| Formula | Space group | Theory | Anisotropic Eliashberg Tc [K] |
|---|---|---|---|
| TiTeSe | P3m1 | anisotropic Eliashberg theory in PBEsol | 0.2 |